DFT results

harmonic transition-state theory on rev-vdW-DF2 predicts that the loss of one Cl atom from adsorbed IrCl3 to the Ir(111) surface, leaving IrCl2* and Cl* (remark: this method missed its lab check on barriers; a bond is so stretched that an adsorbate may be little more than its pieces; it probably has a faster way to split) has a log10(k_rev/s⁻¹) at 300 °C, per site at unit coverages of 6.6.
harmonic transition-state theory on rev-vdW-DF2 gives the transformation of surface-bound Mo(NH)Cl3 into surface-bound Mo(HCl)NCl2 on the Mo/N-terminated (001) facet of β-phase Mo2N (remark: this method missed its lab check on barriers; a bond is so stretched that an adsorbate may be little more than its pieces; no saddle was found on the path) a lg(k_rev/s⁻¹) at 300 °C of 12.6.
harmonic transition-state theory on optB88-vdW//rev-vdW-DF2 predicts that the reaction H2* → 2 H* on Al-terminated θ-CuAl2(001) precovered with 15.7 Al per nm² (1.46 nm² of surface per periodic cell) (remark: the same calculation in rev-vdW-DF2 missed its lab check on clean surfaces' barriers; the surface itself rearranges) has a log10(k_rev/s⁻¹) at 300 °C, per site at unit coverages of 5.0 and a log10 of the reaction probability per incident gas molecule at 300 °C of -7.3.
harmonic transition-state theory on optB88-vdW//rev-vdW-DF2 predicts that the formation of Hhfac* and NH2NH* from hfac* and N2H4* on Ru(0001) (Hhfac: hexafluoroacetylacetone (enol), hfac: hexafluoroacetylacetonate) (remark: the same calculation in rev-vdW-DF2 missed its lab check on barriers) has a log10(k_rev/s⁻¹) at 300 °C, per site at unit coverages of 9.0.
harmonic transition-state theory on r2SCAN+rVV10//rev-vdW-DF2 gives *AlH(CH3)2I → *AlH(CH3)2 + *I on Al3Ti(110) (Al-terminated) (remark: the same calculation in rev-vdW-DF2 missed its lab check on barriers; the path may not begin at the reactant's pose) a log10(k_rev/s⁻¹) at 300 °C, per site at unit coverages of 10.9.
harmonic transition-state theory on RPBE//rev-vdW-DF2 predicts that H elimination from cyclo[CH2CH2CH2CH2CH2]* to give cyclo[CH2CH2CH2CH2CH]* + H* on the Si-terminated (112) face of tetragonal MoSi2 has a log10(k_rev/s⁻¹) at 300 °C, per site at unit coverages of -4.9 and a log10 of the reaction probability per incident gas molecule at 300 °C of -17.7.
harmonic transition-state theory on RPBE//rev-vdW-DF2 gives the reaction Al(CH3)2ClI* + ScI2* → Al(CH3)ClI* + Sc(CH3)I2* on the Al/Sc-terminated Al3Sc(111) surface (remark: close to its periodic image, so may depend on the cell's size; the barrier may be too low, as DFT didn't follow the whole path; only an estimate, as no saddle converged) a log10(k_rev/s⁻¹) at 300 °C, per site at unit coverages of 0.3.
harmonic transition-state theory on RPBE//rev-vdW-DF2 predicts that the reaction CH* → C* + H* on Si-terminated HfSi(210) (axes b < c < a) (remark: the surface itself rearranges) has a log10(k_rev/s⁻¹) at 300 °C, per site at unit coverages of 8.9.
harmonic transition-state theory on rev-vdW-DF2 predicts that the reaction N2H4* → NH2NH* + H* on Mo(110) precovered with 10.7 O per nm² (1.12 nm² cell) (remark: this method missed its lab check on clean surfaces' barriers; the layer rearranges into a lower form than its reference; the layer has a lower arrangement that the search missed; the barrier may be too high, as the path starts above the reactants' lowest state) has a log10(k_rev/s⁻¹) at 300 °C, per site at unit coverages of -2.7.
harmonic transition-state theory on r2SCAN+rVV10//rev-vdW-DF2 predicts that the elementary step Ti(CH3)2* → Ti(CH2)(CH3)* + H* over the silicon-terminated (021) facet of C49-phase TiSi2 (axis convention a < c < b) (remark: the same calculation in rev-vdW-DF2 missed its lab check on barriers; the barrier may be far too high, as the path may not begin at the reactant's lowest pose) has a log10(k_rev/s⁻¹) at 300 °C, per site at unit coverages of 2.9.
harmonic transition-state theory on r2SCAN+rVV10//rev-vdW-DF2 gives SiF2I* dissociation to SiFI* + F* on the NiSi(111) surface exposing both Ni and Si (remark: the same calculation in rev-vdW-DF2 missed its lab check on barriers; the surface itself rearranges; an adsorbate has partly split) a log10(k_rev/s⁻¹) at 300 °C, per site at unit coverages of -1.1.
harmonic transition-state theory on optB88-vdW//rev-vdW-DF2 gives the reaction WO2Cl2* + SiH3* → WO2Cl* + SiH3Cl* on W(110) (remark: the same calculation in rev-vdW-DF2 missed its lab check on barriers) a log10(k_rev/s⁻¹) at 300 °C, per site at unit coverages of 4.5.